diamond cubic Si (Fd-3m, no. 227), substitutional chlorine dopant, lowest formation energy configuration for each q by hybrid DFT (HSE06) -> ΔE_f (q = 0) at a hydrostatic volume change ΔV/V_0 = -1.5% 109 meV, ΔE_f (q = 0) at a hydrostatic volume change ΔV/V_0 = +1.5% -115 meV, strain-induced change in formation energy of the defect in charge state 0, most favourable orientation, (001) biaxial strain of +2% -242 meV, ΔE_form (-1% strain, uniaxial stress ∥ [110], q = 0, most stable orientation) 17 meV, ΔE_form (+1% strain, uniaxial stress ∥ [110], q = 0, most stable orientation) -67 meV
gaseous Fe(PF3)3 by PBE0-D3(BJ) -> molecular dipole 3.15 D, energy of the highest occupied molecular orbital -7.00 eV, computed ε_LUMO − ε_HOMO 3.87 eV, zero-point vibrational energy 83.1 kJ mol⁻¹, standard molar entropy at 298 K 531 J/(mol K), harmonic frequency of the strongest IR band 871 cm⁻¹
gas-phase ion-pair formation e⁻ + Mg(OH)(OMe) → Mg(OMe)⁺ + OH⁻ + e⁻ by ωB97M-V//ωB97X-D3(BJ) (remark: not checked against measurements) -> E_th (thermochemical, 0 K) 10.25 eV
As_Si in ScSi(010) (Sc-terminated, site depth 5.4 Å), axes c < a < b by BEEF-vdW on rescaled rev-vdW-DF2 geometries (remark: the same calculation in rev-vdW-DF2 missed its lab check on pure metals) -> substitutional incorporation energy (As source: gaseous AsH3 minus 3/2 H2, Si sink: crystalline Si) -0.91 eV
amorphous In-Ga-Zn oxide (In:Ga:Zn = 1:2:1), O atom (bonded to 1 In, 2 Ga and 1 Zn at 1.85 to 2.49 Å), defect-free, quenched sample 3 by HSE06 on r²SCAN geometries (remark: such values missed their lab check; a learned potential made the glass) -> C_Q (e²qQ/h) of ¹⁷O 2.31 MHz
ZnO (wurtzite), Mg content 16.7% of cation sites, (0001) film, equibiaxial strain +1%, one SQS realization, cell contents Zn40Mg8O48 by r²SCAN+rVV10 (remark: not checked against measurements) -> low-frequency dielectric constant for E ⊥ c, clamped cell 8.07, κ_33 (static, fixed strain) 9.09
hydroxylated α-Al2O3(0001), with 5.1 terminal OH and 5.1 bridging OH per nm², etch step *Al + *OH + HF(g) → *Al-F + H2O(g) (HF turning OH into H2O), 1.37 nm^2 surface supercell by RPBE//r²SCAN+rVV10 (remark: not checked against measurements) -> E_ads before reaction (negative = bound) -0.46 eV, energy of the separated products relative to the separated reactants -0.56 eV, energy of the adsorbed products relative to the separated reactants, before desorption -0.84 eV, E_des of the gaseous product 0.28 eV
rutile polymorph of TiO2, (100) film strained 25% of the way to the lattice of IrO2, space group P42/mnm, the ideal rutile cell's axes by DFT (LDA) (remark: not checked against measurements; functionals disagree on whether it's polar; undoped rutile TiO2 comes out much too soft) -> ionic polarisation (point-charge model, formal valences) 0.0 μC/cm2
CH3CH2C(O)CCHCHC* → CH3CH2CO* + CCHCHC* on Co(0001) by r²SCAN+rVV10//rev-vdW-DF2 (remark: not checked against measurements; its magnetic state may differ from rev-vdW-DF2's) -> reaction energy with each species adsorbed separately 0.60 eV
hydrolysis of Si(OH)3–OSiH3 (a cluster mimicking SiO2) at the Si–O bond promoted by H3PO4(aq), with 3 extra explicit water molecules and 1 M etchant, via an associative route by r²SCAN-D4/SMD//B3LYP-D4 (remark: this method missed its lab check; the change with temperature is unreliable) -> log10 of the pseudo-first-order Eyring rate constant per bond in s⁻¹ at 80 °C and 1 mol/L etchant 0.1, log10 of the pseudo-first-order Eyring rate constant per bond in s⁻¹ at 160 °C and 1 mol/L etchant 0.3
(100)-oriented Si0.5Ge0.5 with a 2×1 surface whose dimer atoms each carry one Cl, etch step (*Ge)SiCl3 → *GeCl + SiCl2(g) (SiCl2 leaving; once the site has reacted with 2 HCl), site: Si, initial bonds (Å): Cl 2.03, Cl 2.03, Cl 2.04, Ge 2.43, bonds broken: 2.03 and 2.43 Å, cell area: 1.22 nm² by HSE06-D3(BJ)//r²SCAN+rVV10 with a ωB97M-V cluster correction (remark: r2SCAN+rVV10 missed its lab check on desorption; includes the strain of a crowded layer; may include the relief of strain in an etched pit; one random arrangement of the alloy) -> ΔE for the reaction giving separated products 1.76 eV, desorption energy of the gas-phase product 0.48 eV
intact Ga–O bond near the amorphous HfO2/amorphous InGaZnO4 interface, 1.4 Å into the amorphous InGaZnO4 from interface 2, total charge 0, reaction: among the atoms of Ga-O + H2, a step that breaks Ga-O and H-H and forms Ga-O, In-H, Zn-O and O-H by HISS (remark: one path at one site in one model; a more direct path may be much lower; not checked against measurements) -> E_TS − E(site⁰) − E(H2, gas) 2.42 eV
perovskite-type SrTiO3/BaTiO3 superlattice with (111) interfaces, 3 and 1 cation planes in turn, stress-free, space group P1, pseudocubic axes a ≤ b ≤ c, single domain at 0 K and fixed strain by DFT (LDA) (remark: the same calculation in r2SCAN+rVV10 missed its lab check; a very soft mode makes the permittivity uncertain normal to the layers; functionals disagree over twofold along one direction; the cell is polar, so this may be a frozen ferroelectric's response; omits the quantum motion that keeps real SrTiO3 non-polar) -> lowest principal static dielectric constant 313, intermediate principal static relative permittivity 530, largest principal component of the total (electronic + ionic) static dielectric tensor 940
SiO adsorbed on Si-terminated TiSi2(111) (Strukturbericht C54) by detailed balance with unit sticking on RPBE//rev-vdW-DF2 (remark: the same calculation in rev-vdW-DF2 missed its lab check on binding energies) -> log10 of the desorption rate constant in s⁻¹ at 200 °C -0.9, log10 of the desorption rate constant in s⁻¹ at 300 °C 2.1, log10 of the desorption rate constant in s⁻¹ at 400 °C 4.2
Ga/Nb co-doped tetragonal ZrO2 (P42/nmc) with 12.5% Ga and 12.5% Nb on the cation sites, zero external stress, random alloy modelled by one Zr24Ga4Nb4O64 SQS by DFT (r2SCAN) (remark: the same calculation in r2SCAN+rVV10 missed its lab check; the tetragonal cell is distorted, and is tetragonal only on average) -> E − E_mono 22.9 meV per formula unit
gaseous MoF3Cl⁻, quartet, anion of: chlorotrifluoromolybdenum by ωB97X-D3(BJ) -> centre-to-ligand Mo–F distance 1.927 Å, d(Mo–Cl) 2.393 Å, smallest angle between Mo–Cl and Mo–F bonds at the same Mo atom 90 °, widest Cl–Mo–F angle 180 °, smallest fluorine–molybdenum–fluorine angle 90 °, widest angle at molybdenum between two Mo–F bonds 179 °
ZnO (P6_3mc, no. 186), (0001) I1 intrinsic stacking fault, ε_xx = ε_yy = +2%, with x and y in the plane by PBEsol on r²SCAN geometries -> electron potential-energy step across the fault, towards the cation face -0.116 eV
gaseous RuCl2Br, name: bromodichlororuthenium by ωB97X-D3(BJ) -> zero point energy (ZPE) 0.087 eV
the reaction N2* → 2 N* on Si-terminated NbSi2(10-12) by RPBE//rev-vdW-DF2 (remark: not checked against measurements; the surface itself rearranges) -> reaction energy with each species adsorbed separately -1.44 eV
gas-phase reaction WCl5 + Si(O)(OSiH3)2 → W(OSiCl(OSiH3)2)Cl4, second reactant: a molecular model of a silanone, which is an Si=O; surface modeled: silica by ωB97X-D3(BJ) -> W Hirshfeld charge (product) 0.61 e, net atomic charge on the product's reaction-site Si from Hirshfeld population analysis 0.56 e
PF(ads) → F(ads) + P(ads) on RuSi(110) (CsCl type, Ru/Si termination) by harmonic transition-state theory on RPBE//rev-vdW-DF2 -> base-10 logarithm of the forward reaction rate constant in s⁻¹ at 200 °C 9.3, base-10 logarithm of the forward reaction rate constant in s⁻¹ at 300 °C 9.9, base-10 logarithm of the forward reaction rate constant in s⁻¹ at 400 °C 10.3, log10(k_rev/s⁻¹) at 300 °C, per site at unit coverages 5.4
O_i in a-In-Ga-Zn-O (In:Ga:Zn = 2:3:1), where the defect of charge 0 is a peroxide species, first O coordinated to Ga at 1.94 Å and In at 2.12 Å, second to Ga at 2.00 Å and In at 2.61 Å, E_F at the bottom of the conduction band, with respect to 1/2 O2 by hybrid DFT (HSE06) (remark: a learned potential made the glass; not checked against measurements, and a related check on crystals missed; one site in one model; includes a lasting rearrangement of the glass) -> formation energy in charge state -2 -1.80 eV
freestanding (001)-oriented monoclinic ZrO2 (P21/c) thin film with a thickness of 6 cation layers, 1 O_ads (peroxide)/27 Å² on each face by r²SCAN+rVV10 (remark: not checked against measurements) -> separation of cation layers 1 and 2 (layer 1 outermost, mean of the two faces) 2.639 Å, separation of cation layers 2 and 3 (layer 1 outermost, mean of the two faces) 2.649 Å, separation of cation layers 3 and 4 (layer 1 outermost, mean of the two faces) 2.644 Å
amorphous gallium-zinc oxide (1:2 Ga:Zn), Zn atom (bonded to 4 O; 3.97 Å from the defect) (the lower in coupling of 2 such) at an O vacancy holding one H (charge -1; as H on metal; the missing O was bonded to 2 Ga and 1 Zn; nearest metals Ga at 1.6 Å, Ga at 1.7 Å, Zn at 2.1 Å, Zn at 2.6 Å and Zn at 3.5 Å) by DFT (r2SCAN) (remark: such values missed their lab check; a learned potential made the glass; metals trap two of the electrons, and in HSE06 such forms are almost never as stable as charge +1) -> zinc-67 quadrupolar coupling C_Q 23.4 MHz, η_Q 0.87
amorphous 4:1:1 indium-gallium-zinc oxide, O atom (bonded to 3 In and 1 Zn; 2.88 Å from the defect) at an O vacancy holding two H (charge 0; as two H on metals; the missing O was bonded to 3 In and 1 Zn; nearest metals In at 2.1 Å, In at 2.1 Å, In at 2.1 Å, In at 3.3 Å and In at 3.8 Å) by HSE06 on r²SCAN geometries (remark: such values missed their lab check; a learned potential made the glass; includes a lasting rearrangement of the glass) -> C_Q (e²qQ/h) of ¹⁷O 5.09 MHz
amorphous InGaZnO4 with 6.9 OH groups/nm², F atom (bonded to Si; F-Si 1.63 Å; one of 2 alike) of intact adsorbed SiF4, coverage 0.86 × 10¹⁴ cm⁻² by HSE06 ΔSCF on r²SCAN+rVV10 geometries (remark: its lab check passed, but had no case like this; one small patch, and a learned potential made the glass; the surface is metastable, as it has a lower form; a bond of the surface opens) -> F 1s BE (vs. E_vac of the adsorbate-free surface, one-point calibration to experiment) 690.52 eV
gas-phase dissociative ionization e⁻ + Si(OtBu) → Si + OtBu⁺ (rearranged) + 2 e⁻ by PBE0-D3(BJ)//ωB97X-D3(BJ) (remark: not checked against measurements) -> E_th (thermochemical, 0 K) 10.38 eV
gas-phase reaction Hf(NHtBu)(NMe2)3 → Hf(NMe2)3 + NHtBu by PBE0-D3(BJ) (remark: not checked against measurements) -> bond dissociation enthalpy at 298 K 407.7 kJ mol⁻¹, reaction entropy ΔS_r (298 K, 1 bar) 193 J/(mol K)
SiH4 adsorbed on dried amorphous SiO2, with strained, exposed Si and 1.4 free OH per nm², coverage 0.69 per nm², intact by RPBE-D3//r²SCAN+rVV10 (remark: the same calculation in r2SCAN+rVV10 missed its lab check; one small patch, and a learned potential made the glass; the surface is metastable, as it has a lower form; at best metastable, as a reacted form is lower in r2SCAN+rVV10) -> binding energy to the surface (negative if bound) -0.23 eV
gaseous IO2⁺, singlet, cation of: iodine dioxide by ωB97X-D3(BJ) -> centre-to-ligand I–O distance 1.775 Å, oxygen–iodine–oxygen angle 107 °
hydrolysis of Si(OH)F2–OSiH3 (a cluster mimicking SiO2) at the Si–O bond promoted by NH3(aq), with 3 extra explicit water molecules and 1 M etchant, via an associative route other than the lowest route identified by r²SCAN-D4/SMD//B3LYP-D4 (remark: this method missed its lab check) -> maximum Gibbs energy rise from the reactants or any minimum to a later transition state at 25 °C 59.7 kJ mol⁻¹
amorphous TiO2 with 4.1 OH per nm², MoO2Cl2 adsorbed on a full inhibitor layer of butylphosphonic acid (bound by BuPO3H2 + OH* → PC4H10O3* + H2O; 3.4 per nm²), 1.46 nm² cell, gas at 10 Pa by transition-state theory on optB88-vdW//r²SCAN+rVV10 (remark: not checked against measurements; one patch of a glass that a learned potential made; with estimated vibrations) -> log10 θ_eq of the intact molecule at 400 °C, neglecting reactions -8.6